Calculated properties

Formula	System	Theory	Remark	Result
Al substituting for Sc at the coincidence interface of Al₃Sc(111) with N-terminated WC-type TaN(0001)	most stable site, one antisite atom per 0.87 nm², matched at 1:4 surface cells, rotated by 0°, TaN strained by -1.6% and -1.6%	DFT (r2SCAN)	an idealized interface, with no sites tried inside the TaN	shortest Al-N bond length at the antisite atom 1.99 Å; Bader partial charge of the Al antisite defect atom 1.65 e; m_Al,antisite (Hirshfeld) 0.00 μ_B; V_Voronoi of the Al antisite atom 12.1 Å3
Al in place of Ru at the RuAl(110) / TiN(111) (N-terminated) coincidence interface	most stable site, one antisite atom per 1.64 nm², matched at 13:21 surface cells, rotated by 11.3°, TiN strained by 1.7% and -1.2%	DFT (r2SCAN)	an idealized interface, with no sites tried inside the TiN	shortest Al-N bond length at the antisite atom 1.98 Å; minimum Al-Al interatomic distance measured from the antisite atom 2.64 Å; shortest Al-Ru bond length at the antisite atom 2.71 Å; Bader partial charge of the Al antisite defect atom 2.02 e; V_Voronoi of the Al antisite atom 11.9 Å3